First-principles data

An O atom (bonded to 3 In and 1 Ga; 2.75 Å from the defect) at an O vacancy with one H 2.5 Å away (charge -1; as H on metal; the missing O was bonded to 3 In and 1 Ga; the metals nearest to the vacant site are Ga at 1.6 Å, In at 2.1 Å, In at 2.2 Å, In at 2.4 Å and In at 3.6 Å) in a-InGaZnO (In:Ga:Zn = 10:1:1) was studied in LAK on r2SCAN geometries (remark: such values missed their lab check; a learned potential made the glass; the structure isn't a minimum in HSE06; metals trap two of the electrons, and in HSE06 such forms are almost never as stable as charge +1), where its nuclear quadrupole coupling constant C_Q of ¹⁷O equals 2.57 MHz.
an MFM capacitor at V = 0 (film: Pca21 Hf0.5Zr0.5O2 (111), both electrodes: Re (0001)) (6 cation planes thick, ordered alloy, hcp Re strained to fit the film, abrupt single-domain model, polarization counted from cubic fluorite, at the interface that the polarization points away from) was studied in r2SCAN+rVV10 (remark: not checked against measurements), where its number of contacts per unit area between film O and electrode Re atoms equals 11.0 per nm², its minimum O(film)–Re(electrode) interatomic distance d_min equals 2.03 Å, its average O(film)–Re(electrode) contact distance equals 2.25 Å, its number of contacts per unit area between film Hf and electrode Re atoms equals 15.5 per nm², its minimum Hf(film)–Re(electrode) interatomic distance d_min equals 3.06 Å and its average Hf(film)–Re(electrode) contact distance equals 3.46 Å.
A Hf atom (in C4H13HfN2O; bonded to O and 2 N, and to 3 O of the surface) of the adsorbed product of the step O-Hf(NMe2)3* + H2O → O-Hf(NMe2)2(OH)* + HNMe2 (earlier: Hf(NMe2)4 binds at O-H and loses NMe2 as HNMe2) on hydroxylated hexagonal La2O3(0001) surface at a coverage of 10.0 OH nm⁻² (surface coverage 0.83 nm⁻²) was studied in PBEsol ΔSCF on r2SCAN+rVV10 geometries (remark: not checked against measurements; one of several forms of this termination; the surface is metastable, as it has a lower form; the product may have lower forms; a little less sure, as it converged slowly; less sure for a transition metal in a compound), where its BE(Hf 4f7/2) − BE(Hf 4f7/2, Hf bonded to 4 N in gaseous Hf(NMe2)4) equals -1.35 eV.
SiH(CH3)3* dissociation to SiH(CH3)2* + CH3* on CH3-precovered Mo(110) (7.1 CH3 nm⁻²) (periodic surface cell of 1.12 square nanometres) was studied in r2SCAN+rVV10//rev-vdW-DF2 (remark: the same calculation in rev-vdW-DF2 missed its lab check on clean surfaces' barriers; the layer rearranges into a higher form than its reference, and a lower one may exist; only an estimate, as no saddle converged), where its E_a from the adsorbed reactant equals 2.08 eV, its transition-state energy relative to the gas-phase reactant equals 1.69 eV and its transition-state energy relative to that on the clean surface, both referenced to the gas phase equals 1.62 eV.